crystal  space group  case  method  ionization potential [eV]
wolframite-type ScTaO4  P2/c  (001) surface, 7.6 Å film  HSE03  7.34